Calculated properties

Formula, Space group, Functional, Remark, Result
orthorhombic Na2CoFeF8, No. 65, r²SCAN+U, -, "m*_DOS (electrons) 20 mₑ; conduction band effective density of states Nc at 300 K 2.3e+21 per cm³; energy difference from the first conduction band to the next with the same spin 0.18 eV; spin splitting between the conduction band edges 1.32 eV; effective mass of holes 4.8 mₑ; m*_DOS,h 6.7 mₑ"
hexagonal Laves phase HfFe2, -, DFT (r2SCAN), -, elastic constant C11 287 GPa; elastic constant C12 85.6 GPa; elastic constant C13 81.4 GPa; elastic constant C33 275 GPa; elastic constant C44 80.3 GPa
trigonal Ca3Au2Zn2P4, No. 164, DFT (r2SCAN), -, ⟨q_Bader⟩(Ca) 1.47 e; ⟨q_Bader⟩(Au) -0.69 e; ⟨q_Bader⟩(Zn) 0.63 e; ⟨q_Bader⟩(P) -1.07 e
orthorhombic SrAu3Ga5, No. 63, DFT (r2SCAN), -, computed VBM–CBM gap 0.00 eV
Ti4Bi2N, I4/mmm, DFT (r2SCAN), -, average volume per atom 18.5 Å^3/atom
monoclinic SrYbF5, No. 15, r²SCAN shifted to the HSE06 gap, -, "E_onset (direct absorption, α = 1/μm) 6.61 eV; computed offset of the absorption onset above the band gap 0.03 eV; E_onset (direct absorption, α = 10/μm) 13.61 eV; α at 589 nm (direct transitions only) 0.00 per μm; photovoltaic efficiency limit of a 0.5 μm film from direct optical transitions 0.0 %"
monoclinic KTlS, No. 11, r²SCAN+rVV10, -, hole effective mass along the b axis 0.61 mₑ; hole effective mass at 2° from the a axis 1.0 mₑ; valence-band hole effective mass at an angle of 2° to the reciprocal axis c* 3.4 mₑ
monoclinic K3PmTb2Se6, No. 12, r²SCAN+rVV10, 4f levels left out, computed VBM–CBM gap 2.19 eV
monoclinic La2RhGa2, No. 12, DFT (r2SCAN), -, distance between the nearest rhodium and gallium atoms 2.53 Å; distance between the nearest lanthanum and rhodium atoms 3.02 Å; distance between the nearest lanthanum and gallium atoms 3.07 Å
RhCu3Al4, P4/mmm, DFT (r2SCAN), -, elastic shear modulus 57.5 GPa; tensile modulus 153 GPa; Poisson's ratio ν 0.33; crystal density 6.40 g cm⁻³; modulus of hydrostatic compression 151 GPa; universal elastic anisotropy index 2.7
tetragonal YPdAs2, No. 139, DFT (r2SCAN), -, color coordinate L* 75; a* 3; b* -1; metric chroma C*ab 4
orthorhombic FeZrTe2, No. 53, r²SCAN+rVV10, -, average volume per atom 25.6 Å^3/atom
monoclinic Ac2NpO5, No. 15, r²SCAN+U, -, number of electrons in occupied 5f states per Np atom 3.8; occupied Np 5f band centre relative to the VBM -1.00 eV; number of electrons in occupied 2p states per O atom 4.7; occupied O 2p band centre relative to the VBM -3.14 eV
rhombohedral Bi5Ga3Cl12, No. 167, r²SCAN+rVV10 shifted to the HSE06 gap, -, no(589 nm) 2.49; index of refraction for c-polarized light (589 nm) 2.85
orthorhombic Ba3InGaSi2, No. 44, DFT (r2SCAN), -, number of electrons in occupied 4s states per Ga atom 1.2; Ga 4s-band center vs. EF (occupied states) -6.52 eV; number of electrons in occupied 4p states per Ga atom 2.6; Ga 4p-band center vs. EF (occupied states) -2.55 eV; number of electrons in occupied 3p states per Si atom 3.6; Si 3p-band center vs. EF (occupied states) -1.73 eV
orthorhombic Y5Si2Bi2, No. 64, r²SCAN+rVV10, -, real dielectric function ε1(633 nm) 6.1; dielectric loss factor ε″ at 633 nm wavelength 16